Computed values

Task: estimate the RPBE result for gold at a substitutional site in molybdenum (remark: the same calculation in PBEsol missed its lab check).
Answer: relaxation volume 2.0 Å³, slope of the formation energy with tensile biaxial strain in the (110) plane -34 meV/% and slope of the formation energy with tensile strain under uniaxial stress along [100] -15 meV/%

Task: estimate the r2SCAN+rVV10 result for the band of the bend of GeH bonded to three Si (mixed with the bend of GeH bonded to Ge and two Si; 2 modes per cell) at the reacting site before the step Si-H* + MoO2Cl2 → Si-MoO2Cl* + HCl on H-terminated Si0.5Ge0.5(100)-(2×1) (one H per dimer atom) (1.2 nm² cell) (remark: one random arrangement of the alloy).
Answer: share of the named motion in the band 73 %

Q: What does ωB97M-V/SMD//B3LYP-D4 give for the aqueous cleavage of the Si-O bond of Si(OH)2F-OH by H3PO4 (3 further explicit waters, etchant at 1 mol/L, associative path) (remark: this method missed its lab check; in ωB97M-V/SMD it lies below a neighboring minimum, so is no barrier from that side)?
A: The Gibbs energy of the second transition state relative to the separated reactants (H transfer, 25 °C) is 31.3 kJ/mol.

Q: What does DFT-r2SCAN give for a Zn atom (bonded to 4 O; 3.07 Å from the defect) at an O vacancy holding one H (charge -1; as H on metal; the missing O was bonded to 2 In and 2 Zn; nearest metals Zn at 1.6 Å, Zn at 2.2 Å, In at 2.3 Å, In at 2.6 Å and Zn at 3.1 Å) in InGaZnO4 with an amorphous structure (remark: such values missed their lab check; a learned potential made the glass; it may ionize in a larger cell; metals trap two of the electrons, and in HSE06 such forms are almost never as stable as charge +1; includes a lasting rearrangement of the glass)?
A: The quadrupole coupling C_Q of ⁶⁷Zn is 24.5 MHz and the field-gradient asymmetry η is 0.37.

Q: What does optB88-vdW on rev-vdW-DF2 geometries give for an ordered monolayer of the carboxylic acid C19H38O2 (R-COOH → RCOO* + ½ H2, R = octadecyl) on bare W(110) (4.04 molecules per nm², 2 per cell) (remark: not checked against measurements)?
A: The reaction energy per molecule (from the uncoated surface and the gas, negative if favourable) is -4.29 eV.

Task: estimate the r2SCAN+rVV10 result for Y:ZrO2 (polar Pca2_1, 12.5% cation substitution, dopants clustered on adjacent sites, compensating vacancies on 3.12% of O sites) (stress-free, Zr28Y4O62 cell) (remark: the polar phase is strongly distorted).
Answer: density 5.868 g/cm³ and effective polar phonon frequency 274 cm-1

Task: estimate the ωB97M-V//ωB97X-D3(BJ) result for the gas-phase dissociation PCl2(OEt)⁻ → PCl(OEt) + Cl⁻ (remark: not checked against measurements).
Answer: dissociation energy at 0 K 0.83 eV

Task: estimate the r2SCAN-D4//ωB97X-D3(BJ) result for F⁻ production by DEA to gas-phase HfF3Cl with HfF2Cl as the neutral fragment (remark: not checked against measurements).
Answer: thermochemical threshold energy at 0 K 3.61 eV